First-principles data

formula	case	theory	remark	C_Q (e²qQ/h) of ¹¹⁵In [MHz]
amorphous indium gallium oxide with an atomic In:Ga ratio of 3:1	In atom (bonded to 5 O; 3.64 Å from the defect) at an O vacancy holding one H (charge -1; as H on metal; the missing O was bonded to 3 In and 1 Ga; nearest metals In at 2.1 Å, Ga at 2.2 Å, In at 2.5 Å, In at 2.7 Å and In at 3.7 Å)	LAK on r2SCAN geometries	such values missed their lab check, which had only other elements; a learned potential made the glass; it may ionize in a larger cell; metals trap two of the electrons, and in HSE06 such forms are almost never as stable as charge +1	262